We ran r2SCAN on Y2B2O4SeS (space group Cm) and found that its lowest zone-center optical phonon frequency (negative if imaginary) is 77.23 cm^-1, its mean high-frequency relative permittivity is 3.761 and its orientationally averaged refractive index in the long-wavelength limit is 1.940.
We ran PET-MAD-S 1.6 (machine-learned potential) on In2GaAsSb2 (space group P-4m2) (at 4 GPa) and found that its lowest zone-center optical phonon frequency (negative if imaginary) is 31.07 cm^-1.
We ran r2SCAN on NaMg2Cd2P3 (space group R-3m) and found that its lowest zone-center optical phonon frequency (negative if imaginary) is 54.12 cm^-1.
When BaAuInGa2 (space group Imm2) is calculated with PBEsol, the lowest zone-center optical phonon frequency (negative if imaginary) is 56.82 cm^-1, the EPC constant λ is 0.522 and the mean free path of electrons at 300 K is 7.206 nm.
We ran PBEsol on Co4NiPtGa6 (space group I4/mmm) (at 10 GPa) and found that its lowest zone-center optical phonon frequency (negative if imaginary) is 76.85 cm^-1.
We ran HSE06 on BaPtZnIn (space group R3m) and found that its lowest zone-center optical phonon frequency (negative if imaginary) is 58.72 cm^-1.
We ran PBEsol on ordered In0.25Al0.75Sb0.25As0.75 (space group P3m1) and found that its lowest zone-center optical phonon frequency (negative if imaginary) is 40.07 cm^-1.
We ran PET-MAD-S 1.6 (machine-learned potential) on ZrNbCSn (space group P-3m1) and found that its lowest zone-center optical phonon frequency (negative if imaginary) is 59.78 cm^-1.
When LuAl2Si2 (space group P-3m1) (-0.8% (0001) biaxial strain) is calculated with r2SCAN, the lowest zone-center optical phonon frequency (negative if imaginary) is 155.0 cm^-1.
We ran PBEsol on ZrGeSb (space group P4/nmm) (-1% uniaxial strain along [001]) and found that its lowest zone-center optical phonon frequency (negative if imaginary) is 100.6 cm^-1.
We ran PBEsol on Ag3Mg2BiO6 (space group C2/m) and found that its lowest zone-center optical phonon frequency (negative if imaginary) is 68.85 cm^-1.
We ran vdW-DF2 on O1-NiO2 (+1.6% [1-100] uniaxial strain, lateral dimensions fixed) (remark: doubtful: it relaxed to a cell whose proportions differ from the given one's by over 8%) and found that its lowest zone-center optical phonon frequency (negative if imaginary) is 444.6 cm^-1.
When ordered Ga0.5Al0.5BP2 (space group Amm2) (-3% (001) biaxial strain) is calculated with r2SCAN, the lowest zone-center optical phonon frequency (negative if imaginary) is 106.2 cm^-1.
When Sn2HfO4 (space group P42/mbc) is calculated with PBEsol, the lowest zone-center optical phonon frequency (negative if imaginary) is 42.02 cm^-1, the mean high-frequency relative permittivity is 5.503, the orientationally averaged refractive index in the long-wavelength limit is 2.346 and the linear birefringence (e-ray index minus o-ray index) is 0.068.
We ran PBEsol on K2NiF4-type Ba2ZrO4 ([110], [001] shear strain component = +2.25%) and found that its lowest zone-center optical phonon frequency (negative if imaginary) is 77.98 cm^-1.
We ran PBEsol on KLi2F3 (space group Immm) (+0.8% (010) biaxial strain) and found that its lowest zone-center optical phonon frequency (negative if imaginary) is 121.3 cm^-1.
When In2Ga2N3Sb (space group R3m) (at 16 GPa) is calculated with PBEsol, the lowest zone-center optical phonon frequency (negative if imaginary) is 12.98 cm^-1.
When Sr2MnSnO6 (space group I4/m) (-1.2% (001) biaxial strain) is calculated with PET-OMat-S (machine-learned potential), the lowest zone-center optical phonon frequency (negative if imaginary) is 54.72 cm^-1.
We ran PET-OMat-S (machine-learned potential) on HfAg2 (space group P4/nmm) (at 2.5 GPa) and found that its lowest zone-center optical phonon frequency (negative if imaginary) is 59.21 cm^-1.
When KLiBe2P2 (space group P-3m1) is calculated with PBEsol, the lowest zone-center optical phonon frequency (negative if imaginary) is 110.7 cm^-1, the κl,avg (300 K) is 6.209 W/m-K, the κL perpendicular to c at 300 K is 8.665 W/m-K, the c-axis component of the lattice thermal conductivity tensor at 300 K is 1.297 W/m-K and the mean phonon thermal conductivity κph at 300 K, excluding phonon-isotope scattering is 6.255 W/m-K.
When PdPt2As2 (space group R-3m) is calculated with PET-OMat-S (machine-learned potential), the lowest zone-center optical phonon frequency (negative if imaginary) is 46.72 cm^-1.
When AuCuIn4 (space group P4/mmm) (+1% (110) biaxial strain) is calculated with PET-MAD-S 1.6 (machine-learned potential), the lowest zone-center optical phonon frequency (negative if imaginary) is 54.14 cm^-1.
When ordered Na0.5Li0.5BeBi (space group P-3m1) is calculated with r2SCAN, the lowest zone-center optical phonon frequency (negative if imaginary) is 29.88 cm^-1.
We ran SevenNet-0 (machine-learned potential) on stannite CuMn2InSe4 (-0.75% (001) biaxial strain) and found that its lowest zone-center optical phonon frequency (negative if imaginary) is 49.76 cm^-1.
When Mg2PtZn (space group P63/mmc) is calculated with HSE06, the lowest zone-center optical phonon frequency (negative if imaginary) is 63.07 cm^-1.
We ran r2SCAN on Ag3Pt5 (space group Amm2) and found that its lowest zone-center optical phonon frequency (negative if imaginary) is 47.39 cm^-1.
We ran PBEsol on CsKYInCl6 (space group R3) and found that its lowest zone-center optical phonon frequency (negative if imaginary) is 31.07 cm^-1, its mean high-frequency relative permittivity is 3.125, its orientationally averaged refractive index in the long-wavelength limit is 1.768 and its linear birefringence (e-ray index minus o-ray index) is -0.032.
When Sc3Ag2Zn (space group P4/mmm) (in the Sc3Cu2Zn lattice) is calculated with HSE06, the lowest zone-center optical phonon frequency (negative if imaginary) is 94.85 cm^-1.
When ordered Hf0.5Ti0.5V2 (space group F-43m) is calculated with PET-OMat-S (machine-learned potential), the lowest zone-center optical phonon frequency (negative if imaginary) is 70.54 cm^-1.
We ran r2SCAN on Pb4SnSe3Te2 (space group R3m) and found that its lowest zone-center optical phonon frequency (negative if imaginary) is -37.95 cm^-1.
When Sc2Se3 (space group Pnma) is calculated with r²SCAN+rVV10, the lowest zone-center optical phonon frequency (negative if imaginary) is 60.34 cm^-1.
When Cr5Al (space group P4/mmm) is calculated with PBEsol (remark: doubtful), the lowest zone-center optical phonon frequency (negative if imaginary) is 143.3 cm^-1.